* Ti3TlC (Pm-3m, no. 221), (210)-oriented surface: r2SCAN surface energy σ 2.28 J/m^2
* LiSc2O3 (Cmmm, no. 65), (010)-oriented surface: r2SCAN+rVV10 surface energy σ 1.25 J/m^2
* Zr15ReO32 (P1, no. 1): r2SCAN shear modulus 110 GPa, Young's modulus 284 GPa
* Sc4TiN4 (I4/m, no. 87): r2SCAN+rVV10 net magnetization 0.00 μ_B/atom
* Co2Ge (Pnma, no. 62): r2SCAN elongation of the equilibrium crystal habit 1.026, equilibrium crystal shape (ECS) flatness 1.01, Wulff area fraction of the main facet family 33 %, average surface energy of the equilibrium crystal shape 1.47 J/m^2, E_form (5 nm NP) 0.146 eV atom⁻¹, sphericity of the equilibrium crystal shape 0.93
* monoclinic AlNbO4: a fit to the RPA's screening (on r2SCAN's bands) screening wave vector 1.40 Å⁻¹
* In31MoTe16S32 (Cm): r2SCAN+rVV10 (remark: the magnetic order is undecided) maximum atomic magnetic moment μ_max 1.75 μB, μ_0M 0.01 T, magnetic energy difference ΔE = E_other − E_FM (lowest-energy other order) 0.0 meV per magnetic atom
* Zn2Sn2Sb3As (C2, no. 5), Cu-for-Zn substitution (Cu_Zn): the study of a defect (r2SCAN+rVV10, against HSE06's band edges) defect formation energy at mid-gap under the most favorable growth conditions 0.30 eV, ΔH_f of the defect at E_F = E_VBM + E_g/2 on its energetically preferred site, in its most favorable growth limit 0.30 eV